Calculated properties

crystal & symmetry & functional & remark & energy given off on taking up solid Mg [eV per Mg atom] \\
\hline
Ni3ThY3CsC9 & Pmn2_1 & r²SCAN & the crystal is unstable & 0.02 \\